Simulation summary

* AlCrGeSe5 in P2/c: r²SCAN+rVV10 crystal density 4.45 g cm⁻³, energy above the lowest-energy combination of other phases 9 meV atom⁻¹, cohesive energy 3.82 eV per atom
* Zn₃SnO₅ in Pmma, orthorhombic: r²SCAN+rVV10 crystal density 6.27 g cm⁻³, energy above the lowest-energy combination of other phases 19 meV atom⁻¹, cohesive energy 4.27 eV per atom
* TiMoCo₂Ge₂ in Pmn2₁, orthorhombic: r²SCAN+rVV10 crystal density 8.51 g cm⁻³, energy above the lowest-energy combination of other phases 82 meV atom⁻¹, cohesive energy 5.19 eV per atom, density of states at the Fermi energy 0.48 per eV per atom
* Zr₂FePt in Pmma, orthorhombic: r²SCAN crystal density 9.74 g cm⁻³, energy above the lowest-energy combination of other phases 122 meV atom⁻¹, cohesive energy 6.00 eV per atom, density of states at the Fermi energy 0.69 per eV per atom
* CoRh3O6 in Pnma: r²SCAN+U crystal density 7.18 g cm⁻³, energy above the lowest-energy combination of other phases 96 meV atom⁻¹, density of states at the Fermi energy 0.40 per eV per atom
* Ba₃SrHf₂Re₂O₁₂ in Pn3̄m, cubic: r²SCAN crystal density 8.59 g cm⁻³, energy above the lowest-energy combination of other phases 33 meV atom⁻¹, cohesive energy 6.47 eV per atom
* FeNi₂Bi in I4/mmm, tetragonal: r²SCAN+rVV10 crystal density 9.83 g cm⁻³, energy above the lowest-energy combination of other phases 183 meV atom⁻¹, cohesive energy 4.23 eV per atom, density of states at the Fermi energy 0.42 per eV per atom
* TcClF₃ in P4̄2₁m, tetragonal: r²SCAN+rVV10 crystal density 4.07 g cm⁻³, energy above the lowest-energy combination of other phases 20 meV atom⁻¹, cohesive energy 4.16 eV per atom
* MgBeS₂ in Pmn2₁, orthorhombic: r²SCAN+rVV10 crystal density 2.50 g cm⁻³, energy above the lowest-energy combination of other phases 77 meV atom⁻¹, cohesive energy 4.36 eV per atom
* Hf2SnO5 in Pnma: r²SCAN+rVV10 crystal density 7.82 g cm⁻³, energy above the lowest-energy combination of other phases 245 meV atom⁻¹, cohesive energy 6.91 eV per atom
* MgHfAl in P3̄1m, trigonal: r²SCAN crystal density 6.43 g cm⁻³, energy above the lowest-energy combination of other phases 59 meV atom⁻¹, cohesive energy 4.14 eV per atom, density of states at the Fermi energy 0.34 per eV per atom
* Ru₂P₂S in Cmc2₁, orthorhombic: r²SCAN+rVV10 crystal density 6.62 g cm⁻³, energy above the lowest-energy combination of other phases 257 meV atom⁻¹, cohesive energy 5.19 eV per atom, density of states at the Fermi energy 0.05 per eV per atom
* Fe3Ni8 in C2/m: r²SCAN crystal density 8.85 g cm⁻³, energy above the lowest-energy combination of other phases 33 meV atom⁻¹, cohesive energy 4.75 eV per atom, density of states at the Fermi energy 0.81 per eV per atom
* CsCl-type strontium oxide: r²SCAN crystal density 5.76 g cm⁻³, energy above the lowest-energy combination of other phases 381 meV atom⁻¹, cohesive energy 4.91 eV per atom; vs observed: SrO (Fm-3m): density 4.9 g/cm³, cohesive energy 239.8 kcal/mol, or 5.199 eV per atom (atomization energy per formula unit)
* CaSiAs₂S₆ in R3̄, rhombohedral: r²SCAN crystal density 3.26 g cm⁻³, energy above the lowest-energy combination of other phases 130 meV atom⁻¹, cohesive energy 3.71 eV per atom
* Sn7Ge3 in P1: r²SCAN crystal density 5.57 g cm⁻³, energy above the lowest-energy combination of other phases 30 meV atom⁻¹, cohesive energy 3.42 eV per atom, density of states at the Fermi energy 0.01 per eV per atom
* PtSi₂As₄ in P1, triclinic, spin-unpolarized: r²SCAN+rVV10 crystal density 6.18 g cm⁻³, cohesive energy 4.30 eV per atom
* Ag₃InHfO₅ in P31m, trigonal: r²SCAN crystal density 7.76 g cm⁻³, energy above the lowest-energy combination of other phases 19 meV atom⁻¹, cohesive energy 4.82 eV per atom
* Mo3CrC3 in Amm2: r²SCAN crystal density 8.11 g cm⁻³, energy above the lowest-energy combination of other phases 121 meV atom⁻¹, cohesive energy 6.19 eV per atom, density of states at the Fermi energy 0.30 per eV per atom
* ordered Sc₀.₅In₀.₅N in I4₁/amd, tetragonal: r²SCAN crystal density 6.48 g cm⁻³, energy above the lowest-energy combination of other phases 134 meV atom⁻¹, cohesive energy 5.01 eV per atom
* MnAl₃C₃ in R3m, rhombohedral: r²SCAN crystal density 3.56 g cm⁻³, energy above the lowest-energy combination of other phases 203 meV atom⁻¹, cohesive energy 5.26 eV per atom, density of states at the Fermi energy 0.10 per eV per atom
* ScIn5S4 in Pm: r²SCAN+rVV10 crystal density 4.90 g cm⁻³, energy above the lowest-energy combination of other phases 50 meV atom⁻¹, cohesive energy 3.83 eV per atom, density of states at the Fermi energy 0.13 per eV per atom
* NaCu₂ScF₈ in C2/m, monoclinic: r²SCAN+U crystal density 3.83 g cm⁻³, energy above the lowest-energy combination of other phases 15 meV atom⁻¹
* In₄B in P2/m, monoclinic: r²SCAN crystal density 6.79 g cm⁻³, cohesive energy 3.10 eV per atom, density of states at the Fermi energy 0.36 per eV per atom
* (CO₂)₃(Cl₂) in R3̄c, rhombohedral: r²SCAN crystal density 1.54 g cm⁻³, energy above the lowest-energy combination of other phases 35 meV atom⁻¹, cohesive energy 4.96 eV per atom
* YScHfSe₅ in C2/m, monoclinic: r²SCAN+rVV10 crystal density 5.55 g cm⁻³, energy above the lowest-energy combination of other phases 24 meV atom⁻¹, cohesive energy 5.45 eV per atom
* Hf₁₂W₃Ir₄₉ in Fm3̄m, cubic: r²SCAN crystal density 20.82 g cm⁻³, energy above the lowest-energy combination of other phases -3 meV atom⁻¹, cohesive energy 7.74 eV per atom, density of states at the Fermi energy 0.49 per eV per atom
* PdTaBO₆ in Pna2₁, orthorhombic: r²SCAN crystal density 7.19 g cm⁻³, energy above the lowest-energy combination of other phases 241 meV atom⁻¹, cohesive energy 5.78 eV per atom
* Sn₂MoTe₅ in P3̄m1, trigonal: r²SCAN+rVV10 crystal density 6.66 g cm⁻³, energy above the lowest-energy combination of other phases 123 meV atom⁻¹, cohesive energy 3.32 eV per atom, density of states at the Fermi energy 0.55 per eV per atom
* Fe2CoNi in P4/mmm: r²SCAN crystal density 8.31 g cm⁻³, energy above the lowest-energy combination of other phases 75 meV atom⁻¹, cohesive energy 4.77 eV per atom, density of states at the Fermi energy 1.07 per eV per atom
* CuAt in F4̄3m, cubic: r²SCAN crystal density 7.50 g cm⁻³, energy above the lowest-energy combination of other phases 62 meV atom⁻¹
* Gd₂SnO₅ in Cm, monoclinic: r²SCAN+rVV10 crystal density 7.96 g cm⁻³, energy above the lowest-energy combination of other phases 27 meV atom⁻¹, cohesive energy 6.42 eV per atom